Calculated properties

Compound, System, Functional, Remark, Result
SiCl₄ on fluorinated wurtzite ZnO(0001) (5.6 bridging F/nm²), molecularly adsorbed at 0.92 per nm², r²SCAN+rVV10, "not checked against measurements; the slab has an unscreened polarization field; at best metastable, as a reacted form is lower in r2SCAN+rVV10; a bond of the surface opens", ΔE_ads (negative means binding) -1.44 eV
"atomic Cl adsorbed on bare Ge(111), with adatoms and rest atoms (2×2)", coverage of 0.60 × 10¹⁴ cm⁻², RPBE-D3//r²SCAN+rVV10, "the same calculation in r2SCAN+rVV10 missed its lab check; the gap nearly closes, so it's sensitive to the cell and method", ΔE_ads (negative means binding) -3.10 eV; adsorption energy referenced to half a gas-phase Cl₂ molecule -1.80 eV
FeCp2 adsorbed on α-cristobalite SiO2(101) with 4.9 single silanols per nm², molecularly adsorbed at 0.61 per nm², r²SCAN+rVV10, this method missed its lab check, ΔE_ads (negative means binding) -0.70 eV
"acetic acid adsorbed on hydroxylated anatase TiO2(001), with 4.7 terminal OH per nm²", molecularly adsorbed at 0.78 per nm², r²SCAN+rVV10, not checked against measurements; the real surface's reconstruction is left out, ΔE_ads (negative means binding) -0.87 eV
atomic iodine adsorbed on copper (111), -, r²SCAN+rVV10//rev-vdW-DF2, the same calculation in rev-vdW-DF2 missed its lab check, binding energy to the surface (negative if bound) -3.12 eV; formation energy with HI(g) and H₂(g) as reference states -2.03 eV
adsorbed B₂H₆ on 4H-SiC(0001):H with every surface Si site bearing one H, molecularly adsorbed at 1.02 per nm², ωB97M-V//r²SCAN+rVV10, not checked against measurements, ΔE_ads (negative means binding) -0.21 eV
"dicobalt hexacarbonyl tert-butylacetylene adsorbed on Ru(0001), with a quarter layer of O in hcp hollows (2×2)", molecularly adsorbed at 0.57 per nm², rev-vdW-DF2, "not checked against measurements; partly dissociated, with a bond stretched by over 18%; at best metastable, as a reacted form is lower in r2SCAN+rVV10; a bond of the surface opens", ΔE_ads (negative means binding) -3.28 eV
HBr adsorbed on the W (110) facet, -, optB88-vdW//rev-vdW-DF2, the same calculation in rev-vdW-DF2 missed its lab check, binding energy to the surface (negative if bound) -0.45 eV
Al(C2H5)F2 adsorbed on Al-terminated Al3Ta(110), -, r²SCAN+rVV10//rev-vdW-DF2, the same calculation in rev-vdW-DF2 missed its lab check, "binding energy to the surface (negative if bound) -2.45 eV; formation energy (reference phases: Al(s), CH₄(g), HF(g), H₂(g)) -3.57 eV"
"SiMe2Cl2 adsorbed on hydroxylated monoclinic HfO2(-111), with 2.3 terminal OH and 2.3 bridging OH per nm²", "coverage 0.76 per nm², intact", rev-vdW-DF2//r²SCAN+rVV10, "not checked against measurements; partly dissociated, with a bond stretched by over 18%; at best metastable, as a reacted form is lower in r2SCAN+rVV10", ΔE_ads (negative means binding) -0.92 eV
"iPrOH adsorbed on hydroxylated rutile SnO2(110), with 4.7 terminal OH and 4.7 bridging OH per nm²", molecularly adsorbed at 0.78 per nm², ωB97M-V//r²SCAN+rVV10, not checked against measurements; depends on the slab's thickness, ΔE_ads (negative means binding) -0.76 eV
adsorption of SiCl₄ on bare hexagonal La₂O₃(0001), molecularly adsorbed at 0.83 per nm², RPA+rSE@PBEsol//r²SCAN+rVV10, "not checked against measurements; at best metastable, as a reacted form is lower in r2SCAN+rVV10", ΔE_ads (negative means binding) -1.49 eV
"SiHMe3 adsorbed on Si(100)-(2×1), with one F on each dimer atom", molecularly adsorbed at 0.85 per nm², r²SCAN+rVV10, "not checked against measurements; at best metastable, as a reacted form is lower in r2SCAN+rVV10", ΔE_ads (negative means binding) -0.44 eV
ClF₃ adsorbed on the β-Si₃N₄(0001) surface bearing 6.0 F and 6.0 NH groups per nm², molecularly adsorbed at 0.67 per nm², RPBE-D3//r²SCAN+rVV10, not checked against measurements, ΔE_ads (negative means binding) -0.27 eV
Al(CH3CH(CH2)CH3)2(CH2CHCH2) adsorbed on Al/Co-terminated CoAl(110), -, r²SCAN+rVV10//rev-vdW-DF2, "the same calculation in rev-vdW-DF2 missed its lab check; a bond is so stretched that an adsorbate may be little more than its pieces; the program warned about an electronic state; some starts fell apart, so it may be short-lived; the slab's lower magnetic state isn't used", "binding energy to the surface (negative if bound) -3.45 eV; formation energy relative to Al(s), CH₄(g) and H₂(g) 6.00 eV"
HN(CH3)2 adsorbed on Si-terminated tetragonal MoSi2(112) precovered with 14.5 Si per nm², 1.24 nm² cell, RPBE//rev-vdW-DF2, "the same calculation in rev-vdW-DF2 missed its lab check on clean surfaces; the surface itself rearranges; the layer rearranges into a higher form than its reference, and a lower one may exist; the layer is metastable", binding energy to the surface (negative if bound) -0.54 eV; coverage-induced change in adsorption energy from the clean surface (positive if weaker) 0.14 eV
NO on clean Si₀.₅Ge₀.₅(100)-p(2×2) with buckled dimers, molecularly adsorbed at 0.82 per nm², ωB97M-V//r²SCAN+rVV10, "the same calculation in r2SCAN+rVV10 missed its lab check; one random arrangement of the alloy; at best metastable, as a reacted form is lower in r2SCAN+rVV10; a bond of the surface opens", ΔE_ads (negative means binding) -1.39 eV
Mo(C₆H₆)₂ on Mo(110) with 4.6 preadsorbed O atoms per nm², cell cross-section 1.75 nm^2, optB88-vdW//rev-vdW-DF2, the same calculation in rev-vdW-DF2 missed its lab check on clean surfaces, binding energy to the surface (negative if bound) -1.75 eV; coverage-induced change in adsorption energy from the clean surface (positive if weaker) 0.13 eV
Al(iPr-amd)Cl2 adsorbed on Al-terminated θ-CuAl2(001), "iPr-amd: N,N'-diisopropylacetamidinate", rev-vdW-DF2, this method missed its lab check, "binding energy to the surface (negative if bound) -1.30 eV; formation energy (reference states: Al(s), CH₄(g), NH₃(g), HCl(g), H₂(g)) 1.72 eV"
pyridine on clean Pd(111), molecularly adsorbed at 0.95 per nm², r²SCAN+rVV10, this method missed its lab check, ΔE_ads (negative means binding) -2.28 eV
CoCp(CO)2 adsorbed on Si-terminated CoSi2(111), -, optB88-vdW//rev-vdW-DF2, the same calculation in rev-vdW-DF2 missed its lab check, "binding energy to the surface (negative if bound) -1.33 eV; formation energy (reference phases: Co(s), CH₄(g), H₂O(g), H₂(g)) 8.24 eV"
"GaMe3 adsorbed on bare TiN(111), ending in Ti", molecularly adsorbed at 1.08 per nm², rev-vdW-DF2, "the same calculation in r2SCAN+rVV10 missed its lab check; at best metastable, as a reacted form is lower in r2SCAN+rVV10", ΔE_ads (negative means binding) -2.05 eV
ring fragment cyclo[CH(SiI₃)CHCHCHCH] bound to the Si-terminated (111) surface of C54-type TiSi₂, -, RPBE//rev-vdW-DF2, the same calculation in rev-vdW-DF2 missed its lab check, "binding energy to the surface (negative if bound) 0.48 eV; ΔE_form (ref. HI(g), SiH₄(g), CH₄(g), H₂(g)) 5.36 eV"
TiCl4 adsorbed on bare AlN(10-10), "coverage 1.08 per nm², intact", HSE06-D3//r²SCAN+rVV10, "not checked against measurements; partly dissociated, with a bond stretched by over 18%", ΔE_ads (negative means binding) -5.22 eV
Co(acac)2* on the Co(0001) surface, acac: acetylacetonate, r²SCAN+rVV10//rev-vdW-DF2, "the same calculation in rev-vdW-DF2 missed its lab check; its magnetic state may differ from rev-vdW-DF2's; may be bound too weakly, as this method favours another spin", "binding energy to the surface (negative if bound) -2.63 eV; formation energy (reference phases: Co(s), CH₄(g), H₂O(g), H₂(g)) 9.74 eV"
"GaMe3 adsorbed on fluorinated bixbyite In2O3(111), with 3.4 bridging F per nm²", molecularly adsorbed at 0.56 per nm², rev-vdW-DF2//r²SCAN+rVV10, "not checked against measurements; at best metastable, as a reacted form is lower in r2SCAN+rVV10", ΔE_ads (negative means binding) -1.00 eV
SiI₄ adsorbate on a clean NiAl(110) substrate, molecularly adsorbed at 1.08 per nm², r²SCAN+rVV10 in VASP, "this method missed its lab check; at best metastable, as a reacted form is lower in r2SCAN+rVV10", ΔE_ads (negative means binding) -0.72 eV
"InMe3 adsorbed on hydroxylated α-Al2O3(0001), with 15.3 bridging OH per nm²", molecularly adsorbed at 0.73 per nm², HSE06-D3//r²SCAN+rVV10, not checked against measurements, ΔE_ads (negative means binding) -1.35 eV
TMA on the clean RuAl(110) surface, molecularly adsorbed at 1.00 per nm², r²SCAN+rVV10, "this method missed its lab check; counts from the monomer, though the vapour can be largely dimers", ΔE_ads (negative means binding) -2.15 eV
"SiMe3(OMe) adsorbed on amorphous Si2N2O with 1.7 NH2, 3.4 OH and 3.4 NH per nm²", molecularly adsorbed at 0.85 per nm², ωB97M-V//r²SCAN+rVV10, "not checked against measurements; one small patch, and a learned potential made the glass; the surface is metastable, as it has a lower form", ΔE_ads (negative means binding) -0.81 eV
Zr(NMe2)4 adsorbed on a free monolayer of MoS2, molecularly adsorbed at 0.72 per nm², HSE06-D3//r²SCAN+rVV10, not checked against measurements, ΔE_ads (negative means binding) -1.18 eV
H₂O₂ adsorbed on Rh(111) already carrying 6.0 CH₃C adsorbates per square nanometre, cell cross-section 1.01 nm^2, optB88-vdW//rev-vdW-DF2, the same calculation in rev-vdW-DF2 missed its lab check on clean surfaces, binding energy to the surface (negative if bound) -0.74 eV